With r2SCAN+rVV10, we obtain for an adatom of Fe on free-standing monolayer 2H-MoTe2 (remark: the same atoms are lower as another defect; such values missed their lab check) a (0/+1) thermodynamic transition level above the valence band edge of 0.51 eV, a (0/+1) thermodynamic transition level below the conduction band edge of 0.67 eV, a (+1/0) transition level referenced to vacuum of -4.57 eV, a (-1/0) thermodynamic transition level above the valence band edge of 1.39 eV, a (-1/0) thermodynamic transition level below the conduction band edge of -0.21 eV and a (0/-1) transition level referenced to vacuum of -3.69 eV.

With TASK on r2SCAN+rVV10 geometries, we obtain for 2H-WSe2 (P63/mmc) with F on 1% of the Se sites (3.2×10²⁰ cm⁻³) (bulk layered crystal, periodic array of neutral dopants, at the undoped r2SCAN+rVV10 lattice, site symmetry m, no spin-orbit coupling) (remark: not checked against measurements; another form is close in energy, and other methods may prefer it) a CBM weight on F of 0.5 % and a CBM spin splitting (minority − majority) of -0.002 eV.

Calculations on an unsupported 6-cation-layer HfO$_{2}$ (001) slab cleaved from the antipolar Pbca phase (bare surfaces, (hkl) referred to 10.0 × 5.2 × 5.0 Å, 1 Ti-for-Hf substitution per 52 Å² cell, dopants in the outermost cation layer) with r2SCAN+rVV10 (remark: not checked against measurements; the k-mesh can miss a band edge) yield an ionization potential (IP) at the face nearest the dopants of 6.53 eV, an ionization energy (IE) on the side opposite the dopants of 7.08 eV, an electron affinity (E$_{vac}$ − E$_{C}$), near-dopant face of 3.24 eV, an electron affinity of the far surface of 3.79 eV and a computed bandgap (counting any surface states) of 3.30 eV.

With r2SCAN, we obtain for Sb$_{Zr}$ in monoclinic ZrO$_{2}$ (net magnetization 0 μB (q = +1), 1 μB (q = 0)) (remark: one charge is never the lowest (negative U); such values missed their lab check) a Franck–Condon relaxation energy in charge state +1 after a vertical transition from charge state 0 of 1.28 eV, a Huang–Rhys factor S for relaxation in charge state +1 from the geometry of charge state 0 of 25, an effective mode energy in charge state +1, one-dimensional +1/0 configuration coordinate of 46 meV, a Franck–Condon relaxation energy in charge state 0 after a vertical transition from charge state +1 of 1.19 eV, a Huang–Rhys factor S for relaxation in charge state 0 from the geometry of charge state +1 of 26 and an effective mode energy in charge state 0, one-dimensional +1/0 configuration coordinate of 40 meV.

With HSE06, we obtain for the Ge$_{Ga}$–Ti$_{Ga}$ complex in β-Ga$_{2}$O$_{3}$ (C2/m) (charge +1, spin 1/2, on the Ga site with 4 O at a mean 1.84 Å and the Ga site with 6 O at a mean 2.00 Å, about C1 symmetry, nucleus: Ge with 4 O at 1.75 to 1.77 Å, part of the defect, 3.34 Å from the atom with the most spin) (remark: rough, as it's sensitive to the k-mesh; the isotropic part lacks core polarization) a germanium-73 hyperfine tensor eigenvalue closest to zero of -9.34 MHz, a ⁷³Ge hyperfine principal value A$_{2}$ (ordered by magnitude) of -9.42 MHz and a largest-magnitude principal value of the ⁷³Ge hyperfine tensor of -10.2 MHz.

Calculations on the bimolecular gas-phase exchange GeH$_{4}$ + SiCl$_{4}$ → GeH$_{3}$Cl + SiHCl$_{3}$ with r2SCAN-D4//ωB97X-D3(BJ) (remark: not checked against measurements) yield an activation enthalpy at 298 K relative to the separated reactants on the singlet surface of 190.4 kJ/mol.

With ωB97M-V//ωB97X-D3(BJ), we obtain for gaseous CrO2(OEt)2 (name: diethoxodioxochromium) an oxygen 2p content of the orbital vacated by vertical electron removal of 79 %, a carbon 2p content of the orbital vacated by vertical electron removal of 12 %, a hydrogen 1s content of the orbital vacated by vertical electron removal of 6 % and an rms radius of the orbital vacated by ionization without geometry relaxation of 2.0 Å.

With r2SCAN+rVV10, we obtain for NiCp2 adsorbed on Si(111), with one H on each top Si atom (intact molecule, surface coverage 0.87 nm^-2) a net atoms-in-molecules (Bader) charge on the adsorbate of -0.01 e, a vacuum level shift upon adsorption of -0.11 eV and an absolute value of the Hirshfeld magnetic moment on the adsorbate of 1.98 Bohr magnetons.